Simulation summary

* Fe₄CoAl (P4/mmm), neutral Fe-on-Al antisite, pure-element reservoirs, 24-atom supercell: r2SCAN+rVV10 E_form 0.18 eV
* TaNb₃C₂N₂ (P6̄m2), neutral Ta-site vacancy, pure-element reservoirs, 32-atom supercell: mBEEF (remark: doubtful: it includes the strain energy of another functional's geometry) E_form 3.99 eV